Calculated properties

* non-crystalline In–Ga–Zn oxide with [In]:[Ga]:[Zn] = 1:3:6, Ga atom (bonded to 4 O; 3.16 Å from the defect) at interstitial H (charge -1; as H on metal; nearest metals Zn at 1.7 Å, Zn at 1.8 Å, Zn at 1.9 Å, Zn at 2.4 Å and Ga at 3.1 Å): HSE06 on r2SCAN geometries (remark: such values missed their lab check; a learned potential made the glass; usually not the lowest form at this charge; includes a lasting rearrangement of the glass) quadrupole coupling C_Q of ⁷¹Ga 8.6 MHz
* non-crystalline In–Ga–Zn oxide with [In]:[Ga]:[Zn] = 1:4:1, Ga atom (bonded to 4 O; 3.98 Å from the defect) at an O vacancy holding one H (charge +1; as H on metal; the missing O was bonded to 1 In and 2 Ga; nearest metals Ga at 2.0 Å, In at 2.1 Å, Ga at 2.2 Å, Ga at 3.1 Å and In at 3.6 Å): r2SCAN meta-GGA (remark: such values missed their lab check; a learned potential made the glass) quadrupole coupling C_Q of ⁷¹Ga -9.5 MHz, field-gradient asymmetry η 0.06
* non-crystalline In–Ga–Zn oxide with [In]:[Ga]:[Zn] = 3:1:2, Ga atom (bonded to 4 O; 3.95 Å from the defect) at an O vacancy holding two H (charge +2; as one H on metal and a hydroxyl; the missing O was bonded to 1 In and 2 Zn; nearest metals Zn at 1.9 Å, Zn at 2.0 Å, In at 2.1 Å, In at 3.3 Å and Ga at 3.4 Å): HSE06 on r2SCAN geometries (remark: such values missed their lab check; a learned potential made the glass) quadrupole coupling C_Q of ⁷¹Ga 14.9 MHz
* non-crystalline In–Ga–Zn oxide with [In]:[Ga]:[Zn] = 2:3:1, Ga atom (bonded to 5 O at 1.84 to 2.31 Å), defect-free, quenched sample 8: r2SCAN with semicore states (remark: such values missed their lab check; a learned potential made the glass) quadrupole coupling C_Q of ⁷¹Ga -12.9 MHz
* amorphous Ga-Zn oxide (Ga:Zn = 1:2), Ga atom (bonded to 4 O at 1.80 to 1.88 Å) (the 3rd highest in coupling of 3 such), defect-free, quenched sample 4: LAK on r2SCAN geometries (remark: such values missed their lab check; a learned potential made the glass) quadrupole coupling C_Q of ⁷¹Ga -11.3 MHz
* amorphous InGaO_x (In/Ga = 1/2), Ga atom (bonded to 4 O; 3.72 Å from the defect) at an O vacancy holding one H (charge +1; as H on metal; the missing O was bonded to 2 In and 1 Ga; nearest metals Ga at 1.7 Å, In at 2.1 Å, In at 2.3 Å, Ga at 3.4 Å and Ga at 3.5 Å): r2SCAN meta-GGA (remark: such values missed their lab check; a learned potential made the glass) quadrupole coupling C_Q of ⁷¹Ga 21.7 MHz, field-gradient asymmetry η 0.69
* amorphous Ga-Zn oxide (Ga:Zn = 1:5), Ga atom (bonded to 4 O at 1.81 to 1.87 Å) (the highest in coupling of 3 such), defect-free, quenched sample 6: r2SCAN with semicore states (remark: such values missed their lab check; a learned potential made the glass) quadrupole coupling C_Q of ⁷¹Ga 18.9 MHz
* non-crystalline In–Ga–Zn oxide with [In]:[Ga]:[Zn] = 1:2:1, Ga atom (bonded to 4 O; 3.11 Å from the defect) at interstitial H (charge -1; as a hydroxyl; nearest metals Zn at 2.3 Å, Zn at 2.4 Å, Ga at 2.6 Å, Zn at 2.8 Å and Ga at 3.1 Å): r2SCAN meta-GGA (remark: such values missed their lab check; a learned potential made the glass; metals trap two of the electrons, and in HSE06 such forms are almost never as stable as charge +1; the sign means little, as η is near 1) quadrupole coupling C_Q of ⁷¹Ga 11.3 MHz, field-gradient asymmetry η 0.92
* amorphous GaZnO_x (Ga/Zn = 1/1), Ga atom (bonded to 4 O at 1.80 to 1.84 Å), defect-free, quenched sample 8: r2SCAN with semicore states (remark: such values missed their lab check; a learned potential made the glass) quadrupole coupling C_Q of ⁷¹Ga -8.8 MHz
* amorphous GaZnO_x (Ga/Zn = 2/1), Ga atom (bonded to 4 O; 1.90 Å from the defect) at an O vacancy (charge +2; the missing O was bonded to 2 Ga and 1 Zn; nearest metals Ga at 1.9 Å, Ga at 2.1 Å, Zn at 2.5 Å, Ga at 3.4 Å and Ga at 3.5 Å): r2SCAN meta-GGA (remark: such values missed their lab check; a learned potential made the glass) quadrupole coupling C_Q of ⁷¹Ga 17.0 MHz, field-gradient asymmetry η 0.68
* non-crystalline In–Ga–Zn oxide with [In]:[Ga]:[Zn] = 2:1:3, Ga atom (bonded to 4 O; to 5 O without the defect; 2.32 Å from the defect) at an O vacancy (charge 0; the missing O was bonded to 1 In, 1 Ga and 2 Zn; nearest metals Zn at 1.6 Å, Zn at 1.6 Å, In at 2.0 Å, Ga at 2.3 Å and Zn at 3.3 Å): r2SCAN meta-GGA (remark: such values missed their lab check; a learned potential made the glass) quadrupole coupling C_Q of ⁷¹Ga -23.3 MHz, field-gradient asymmetry η 0.44
* amorphous InGaO_x (In/Ga = 2/1), Ga atom (bonded to 5 O; 3.61 Å from the defect) at interstitial H (charge -1; as a hydroxyl; nearest metals Ga at 2.4 Å, In at 2.7 Å, In at 2.8 Å, Ga at 2.8 Å and In at 3.0 Å): r2SCAN meta-GGA (remark: such values missed their lab check; a learned potential made the glass; it may ionize in a larger cell; metals trap two of the electrons, and in HSE06 such forms are almost never as stable as charge +1; the sign means little, as η is near 1) quadrupole coupling C_Q of ⁷¹Ga 13.5 MHz, field-gradient asymmetry η 0.93
* amorphous-phase Ga2O3, Ga atom (with a share of the trapped electrons; neighbours O at 1.85, 1.88 and 1.92 Å; nearest metal Ga at 2.42 Å; 2.95 Å from the defect) at interstitial H (charge -1; as a hydroxyl; nearest metals Ga at 2.4 Å, Ga at 2.5 Å, Ga at 2.8 Å, Ga at 3.0 Å and Ga at 3.0 Å): LAK on r2SCAN geometries (remark: such values missed their lab check; a learned potential made the glass; metals trap two of the electrons; includes a lasting rearrangement of the glass; the sign means little, as η is near 1) quadrupole coupling C_Q of ⁷¹Ga -22.1 MHz, field-gradient asymmetry η 0.89
* non-crystalline In–Ga–Zn oxide with [In]:[Ga]:[Zn] = 1:3:2, Ga atom (bonded to 4 O; 3.47 Å from the defect) at an O vacancy holding one H (charge -1; as H on metal; the missing O was bonded to 2 Ga and 1 Zn; nearest metals Ga at 1.5 Å, Ga at 1.6 Å, Zn at 2.0 Å, Ga at 3.5 Å and Zn at 3.5 Å): HSE06 on r2SCAN geometries (remark: such values missed their lab check; a learned potential made the glass; metals trap two of the electrons, and in HSE06 such forms are almost never as stable as charge +1) quadrupole coupling C_Q of ⁷¹Ga 17.5 MHz
* non-crystalline In–Ga–Zn oxide with [In]:[Ga]:[Zn] = 3:2:1, Ga atom (bonded to 4 O at 1.81 to 1.90 Å), defect-free, quenched sample 7: LAK on r2SCAN geometries (remark: such values missed their lab check; a learned potential made the glass; the sign means little, as η is near 1) quadrupole coupling C_Q of ⁷¹Ga 13.3 MHz
* amorphous In-Ga oxide (In:Ga = 1:5), Ga atom (bonded to 4 O at 1.78 to 1.87 Å), defect-free, quenched sample 3: LAK on r2SCAN geometries (remark: such values missed their lab check; a learned potential made the glass; the sign means little, as η is near 1) quadrupole coupling C_Q of ⁷¹Ga -19.3 MHz